Calculated properties

[PBEsol on HSE06 geometries] GaN, substitutional Os impurity at the Ga site, charge +2, spin 1/2, about Cs symmetry, nucleus: Ga with 4 N at 1.91 to 2.05 Å, 3.21 Å from the atom with the most spin, mean of 2 alike: ⁶⁹Ga quadrupolar coupling constant C_Q = 32.6 MHz, N↑ − N↓ in the atom's Voronoi cell = 0.013 electrons